{"formula": "TaYN2", "sg": "Pnma", "case": "bismuth-on-yttrium substitution (Bi(Y)), 1 in every 8 substituted", "xc": "HSE03", "density of states within about 0.4 eV of the Fermi level [states/eV per atom]": 0.157}
{"formula": "ordered Ga0.25Al0.75As", "sg": "R3m", "case": "neutral arsenic vacancy defect (v(As)) (site 6 of 8), supercell of 48 atoms", "xc": "HSE03", "calculated gap between filled and empty levels [eV]": 0.000}
{"formula": "Mg4Ge2SnSiN8", "sg": "C2", "xc": "PBEsol", "remark": "doubtful: it relaxed to a cell whose proportions differ from the given one's by over 8%", "volume [Å³ per atom]": 12.0}
{"formula": "InZr3C", "sg": "C2/m", "xc": "r2SCAN", "volume [Å³ per atom]": 19.3}
{"formula": "AlInBP3", "sg": "P3m1", "xc": "HISS", "calculated widest gap near the Fermi level [eV]": 1.247, "calculated gap between filled and empty levels [eV]": 1.247}
{"formula": "HfFeGe", "sg": "I4/mmm", "case": "(100) surface, 5.6 Å film", "xc": "r2SCAN", "remark": "doubtful", "work function [eV]": 4.39}
{"formula": "monoclinic TaInO4", "case": "mercury-on-indium substitution (Hg(In)), 1 in every 8 substituted", "xc": "r2SCANh", "calculated widest gap near the Fermi level [eV]": 3.594, "calculated gap between filled and empty levels [eV]": 0.919, "net spin moment of the cell [μB]": 1, "largest spin moment on one atom [μB]": 0.253}
{"formula": "Co4PtNi3", "sg": "R3m", "case": "(11-20) surface, 3.8 Å film", "xc": "r2SCAN", "work function [eV]": 4.56}
{"formula": "Cu3PS4", "sg": "I-42m", "case": "Si substituting for P, 1 in 4", "xc": "r2SCAN", "lattice constant a [Å]": 5.184, "lattice constant c [Å]": 10.24, "mean distance from the doped site to its 4 nearest neighbours [Å]": 2.137, "change in volume per atom [%]": 0.420}
{"formula": "AuAcAsH", "sg": "P3m1", "case": "neutral actinium vacancy defect (v(Ac)), supercell of 32 atoms", "xc": "HSE06", "calculated widest gap near the Fermi level [eV]": 0.207, "calculated gap between filled and empty levels [eV]": 0.000}
{"formula": "Bi2Cs3Cl9", "sg": "P321", "case": "(0001)-oriented surface, 9.4 Å thin film", "xc": "PET-OMAD-S+D3(BJ) (machine-learned potential)", "remark": "doubtful", "surface energy [J/m²]": 0.17}
{"formula": "ThSrNa2Te4", "sg": "P2/m", "case": "chlorine-on-tellurium substitution (Cl(Te)) (next to 3 Na, 1 Sr and 2 Th), 1 in every 16 substituted", "xc": "PBEsol", "remark": "doubtful", "substitution energy [eV]": -0.55}